* molybdenum iron gallium germanide MoFeGa$_2$Ge$_2$ (P$\bar{4}$m2): r2SCAN meta-GGA DOS within ~0.4 eV of E$_F$ 0.351 states/eV per atom, spin polarization ratio near the Fermi energy -40.50 %, maximum atom-resolved spin moment 2.171 μ_B
* KNaBi2Hf4O12 (Pmm2): DFT (PBEsol) mean interatomic distance between sodium and its 20 nearest neighbouring atoms 3.229 Å
* indium gallium telluride InGa$_5$Te$_6$ (Cm), 2D sheet, 2L: r²SCAN+rVV10 theoretical bandgap 1.23 eV
* W (Im-3m), Zn substituting for W, 1 in 32: RPBE DOS within ~0.4 eV of E$_F$ 0.436 states/eV per atom
* WMoS4 (P-6m2), Ta substituting for W, 1 in 4: PBE+D3(BJ) substitutional energy -0.62 eV
* Y-Mn-Al compound YMnAl (P4/nmm): DFT-LDA (remark: doubtful: it includes the strain energy of another functional's geometry) formation energy from the elements -0.11 eV per atom
* PbGeSSe (Pmn2$_1$), (010) facet, thickness t = 11.5 Å: HSE06@PBE theoretical bandgap 1.02 eV
* PdNi (Pmmn), (100) surface, 9.4 Å film: DFT (PBE) average nearest-neighbor distance 2.498 Å, film thickness measured between the outermost atomic centers 8.141 Å, minimum interatomic distance 2.446 Å